Calculated properties

| Compound | Space group | Theory | net magnetization [μB per atom] |
|---|---|---|---|
| Ba$_{3}$Pt$_{2}$ | R-3, rhombohedral | r²SCAN | 0.0 |
| C14 Laves phase ThTc$_{2}$ | - | PBE | 0.0 |